Simulation summary

| Compound | System | Theory | Remark | Nb···O separation of the attacked centre and the leaving atom [Å] | Distance between the attacked Nb and the O of the molecule [Å] | Internuclear distance r from the transferred H to the O of the attacking molecule [Å] | Internuclear distance r from the migrating H to the leaving-group O [Å] |
|---|---|---|---|---|---|---|---|
| Nb₂O₅ glass | reaction Nb-O + CH3OH → Nb-OCH3 + H-O of one molecule with one Nb-O bond, at one 2.05 Å bond picked as typical, with the attacked Nb bonded to 7 O, and the leaving O to 2 Nb at an angle of 110° to the bond, in the product | r²SCAN+rVV10 | a learned potential made the glass; other bonds change too; the attacked bond doesn't fully break | 2.13 | 2.36 | 2.75 | 0.99 |